BaZr(BO3)2 (R-3c, no. 167)
functional: DFT-HSE06
calculated Eg^dir: 6.15 eV
calculated energy gap including spin-orbit interaction: 6.15 eV
density: 4.36 g/cm³
formation energy with respect to competing phases: -26 meV atom⁻¹